Relaxed structures from a DFT study of an O vacancy near the interface of HfO2/SiO2 on Si0.5Ge0.5(001) strained to Si

They can include metastable forms and reference structures, such as a clean host or a free molecule. Learned potentials proposed many of the starting structures, and made any amorphous part.

A reaction's end (FGe40H5Hf33O129Si82), relaxed in HSE06:
290
Lattice="10.8885 0 0 0 10.8885 0 1.0953 -0.3708 38.3968" pbc="T T T"
O 2.871 2.735 0.026
O 8.34 8.116 0.075
Si 9.484 9.265 0.148
Si 4.052 3.851 0.171
Si 1.996 7.059 0.245
Si 4.061 9.439 0.24
Si 1.62 1.729 0.283
Si 7.501 1.804 0.442
Si 7.234 6.966 0.357
Si 9.132 3.61 0.455
Si 0.23 8.106 1.444
Si 2.861 0.091 1.508
Ge 5.627 8.226 1.543
Si 8.502 0.04 1.574
Si 5.667 2.749 1.555
Si 3.05 5.488 1.577
Ge 0.095 2.794 1.683
Si 8.332 5.41 1.69
Si 4.279 1.38 2.92
Si 9.79 6.789 2.94
Ge 1.569 9.512 2.892
Ge 1.577 4.199 2.981
Ge 4.345 6.835 3.037
Ge 7.043 9.604 2.951
Ge 9.777 1.314 3.115
Ge 6.954 4.088 3.072
Si 2.944 2.748 4.308
Si 8.417 8.172 4.296
Si 5.612 0.028 4.351
Si 8.388 2.737 4.421
Si 0.198 5.494 4.412
Si 2.953 8.224 4.361
Ge 5.666 5.484 4.508
Ge 0.289 10.838 4.457
Ge 1.647 1.413 5.809
Ge 7.008 1.363 5.765
Ge 4.217 4.092 5.807
Si 9.752 4.101 5.791
Ge 1.601 6.849 5.764
Ge 7.104 6.881 5.83
Ge 9.706 9.504 5.795
Si 4.304 9.555 5.779
Si 2.991 0.027 7.196
Si 8.388 0.032 7.171
Ge 5.649 2.743 7.192
Si 11.09 2.739 7.184
Si 2.933 5.509 7.2
Si 8.442 5.463 7.201
Ge 0.223 8.172 7.22
Si 5.647 8.201 7.189
Ge 4.304 1.386 8.643
Si 9.732 1.374 8.562
Ge 1.591 4.115 8.571
Ge 7.032 4.138 8.594
Si 4.304 6.829 8.585
Ge 7.062 9.544 8.574
Ge 1.609 9.572 8.61
Ge 9.755 6.809 8.664
Si 8.387 2.729 9.948
Ge 5.719 0.018 10.029
Si 11.043 0.003 9.961
Si 2.981 2.823 9.997
Si 5.628 5.473 9.991
Si 2.988 8.188 9.988
Si 8.404 8.212 10.025
Ge 11.154 5.45 10.078
Ge 1.581 1.388 11.244
Si 4.327 4.144 11.445
Ge 9.672 4.084 11.401
Ge 7.004 6.839 11.378
Ge 4.347 9.524 11.427
Si 9.735 9.554 11.432
Ge 7.074 1.42 11.452
Ge 1.669 6.861 11.47
Si 2.96 0.096 12.646
Ge 11.095 2.674 12.716
Si 5.638 2.74 12.827
Si 8.325 5.482 12.784
Si 11.087 8.188 12.807
Si 8.403 0.017 12.854
Si 3.096 5.554 12.893
Ge 5.73 8.19 12.936
Ge 1.593 4.131 14.02
Ge 1.688 9.576 14.034
Si 4.26 1.349 14.147
Ge 7.005 4.092 14.228
Si 9.685 6.829 14.156
Ge 9.798 1.295 14.253
Ge 7.074 9.662 14.412
Ge 4.416 6.865 14.513
Si 2.645 2.534 15.371
Si 10.897 5.234 15.353
Si 0.594 0.173 15.481
Si 8.715 2.98 15.467
Si 5.087 10.492 15.508
Si 3.34 8.783 15.555
H 6.913 7.28 15.672
Si 8.285 7.984 15.682
Si 6.048 5.59 15.842
O 1.6 1.388 15.879
O 9.86 4.073 15.917
H 0.735 5.889 16.46
O 3.057 3.293 16.746
F 7.431 5.499 16.749
O 8.072 2.279 16.79
H 5.365 0.088 16.889
O 11.226 10.273 16.894
O 2.524 8.7 17.008
O 5.03 5.344 17.099
O 8.835 8.028 17.238
Si 1.288 9.355 17.852
Si 7.79 2.71 18.321
Si 2.53 3.343 18.275
O 6.335 3.426 18.348
O 10.022 5.899 18.31
O 1.004 3.933 18.359
Si 5.226 4.585 18.515
Si 9.759 7.481 18.478
O 11.196 8.223 18.457
O 9.149 3.483 18.793
O 2.611 1.852 18.867
Si 10.452 4.467 18.946
O 3.726 4.18 19.009
O 1.932 10.211 19.061
O 7.512 1.422 19.232
O 5.885 5.536 19.647
Si 2.03 0.732 19.855
O 9.014 7.753 19.922
O 11.416 1.241 20.22
O 6.648 10.053 20.292
O 10.69 4.688 20.517
Si 7.517 0.525 20.56
O 9.099 0.223 20.814
Si 6.366 5.165 21.15
O 2.906 0.593 21.196
Si 10.365 1.009 21.397
O 7.81 4.516 21.42
Si 9.2 7.977 21.523
Hf 5.994 8.78 21.623
O 5.272 4.137 21.793
O 6.369 6.644 21.835
O 7.031 1.217 21.929
O 10.369 8.922 21.919
O 3.254 5.755 22.005
Hf 9.708 4.451 22.146
O 10.023 2.399 22.232
O 4.148 8.226 22.208
O 7.856 8.546 22.347
O 9.31 6.561 22.366
O 2.835 3.15 22.516
Si 3.879 4.363 22.539
O 1.557 7.691 22.485
O 11.028 0.263 22.674
Si 3.018 7.183 22.704
O 5.417 10.249 22.898
Hf 3.123 1.033 23.109
O 11.273 4.8 23.471
Hf 0.694 9.224 23.452
Hf 7.583 6.63 23.644
O 2.589 9.953 23.608
Hf 6.572 0.852 23.831
O 4.882 1.934 23.895
O 1.574 1.812 24.054
O 3.836 4.598 24.19
O 6.471 5.009 24.154
Hf 10.43 1.536 24.287
O 8.398 1.978 24.319
O 8.854 4.865 24.267
O 3.354 7.209 24.375
O 5.885 7.609 24.367
Hf 4.446 9.192 24.45
Hf 1.835 3.825 24.505
O 11.462 7.824 24.989
Hf 10.427 6.027 25.055
O 8.733 7.437 25.102
O 10.639 10.604 25.067
O 6.22 10.161 25.212
Hf 7.497 3.606 25.34
Hf 5.046 5.92 25.318
O 3.709 0.33 25.389
O 11 3.064 25.59
O 6.571 1.68 25.843
O 1.377 5.482 25.78
Hf 4.538 2.189 26.028
O 2.711 3.001 26.22
O 5.586 4.008 26.261
Hf 2.159 7.314 26.336
O 3.713 8.773 26.349
O 6.703 6.269 26.656
O 3.758 6.027 26.836
O 8.612 9.764 26.843
O 9.79 5.996 26.931
Hf 6.829 -0.244 27.071
Hf 8.308 7.579 27.103
Hf 10.532 10.42 27.119
O 1.461 0.768 27.187
O 7.991 3.752 27.233
O 1.288 9.117 27.199
Hf 3.025 10.468 27.235
O 9.935 1.45 27.369
Hf 0.945 2.707 27.49
O 4.697 0.897 27.668
O 6.51 8.825 27.883
Hf 6.519 4.918 28.224
O 9.985 7.935 28.341
O 1.947 6.897 28.393
O 7.266 1.141 28.5
O 10.393 3.912 28.526
O 2.25 3.786 28.647
Hf 8.88 2.496 28.702
O 4.918 3.681 28.801
Hf 3.388 5.47 28.819
O 8.034 6.174 28.871
Hf 9.967 5.858 29.07
O 5.229 6.398 29.171
O 2.783 9.713 29.197
O 10.633 10.325 29.2
Hf 0.843 8.508 29.302
Hf 5.607 1.88 29.528
O 0.938 1.868 29.687
O 7.311 3.466 29.735
Hf 5.787 8.335 29.716
O 5.417 10.484 29.973
O 3.744 1.505 30.225
O 11.073 6.937 30.437
Hf 2.375 2.971 30.529
O 9.28 1.866 30.59
O 2.911 5.106 30.704
O 7.398 8.22 30.702
Hf 3.621 10.363 30.846
Hf 10.909 0.484 30.909
O 9.562 4.642 31.084
O 4.432 8.481 31.218
O 0.924 9.355 31.21
O 5.874 2.492 31.571
Hf 7.947 3.237 31.724
O 1.965 0.843 31.931
O 1.088 3.684 31.99
Si 10.607 4.489 32.295
Si 7.738 8.41 32.267
O 3.534 3.388 32.388
O 7.102 4.919 32.423
O 9.197 7.849 32.525
Hf 11.185 7.861 32.47
O 9.902 0.097 32.604
O 2.425 7.21 32.586
O 7.49 9.953 32.652
Si 4.852 2.597 32.842
Hf 2.54 5.185 32.786
O 11.266 5.808 32.939
O 7.838 1.706 32.961
O 3.24 9.839 33.021
O 6.535 7.589 33.084
O 4.273 1.119 33.208
Si 8.435 0.248 33.255
Si 2.767 0.471 33.317
O 4.764 5.953 33.278
Hf 4.087 7.952 33.283
O 9.811 3.574 33.406
Si 6.411 5.941 33.428
O 5.453 3.306 34.18
O 11.215 8.706 34.265
O 1.951 0.776 34.638
O 2.471 5.212 34.747
O 7.222 5.849 34.841
O 8.293 0.067 34.877
Si 10.022 3.425 35.064
O 3.453 7.625 35.141
O 11.543 2.869 35.421
O 8.826 2.501 35.591
O 9.671 4.904 35.595
O 9.299 7.456 35.587
O 3.516 2.526 35.667
Si 5.14 2.786 35.709
Si 10.792 8.133 35.702
O 6.229 1.565 35.838
Si 1.99 1.938 35.776
Si 8.526 6.051 35.8
Si 2.483 6.462 35.766
Si 7.84 1.241 35.887
O 11.867 6.985 36.063
O 5.476 3.778 36.961
O 10.851 9.209 36.95
O 1.917 1.23 37.23
O 2.913 5.899 37.23
O 7.923 5.964 37.304
O 8.164 0.788 37.392
H 5.762 9.618 37.396
H 10.693 3.655 37.516
O 4.035 7.953 38.224
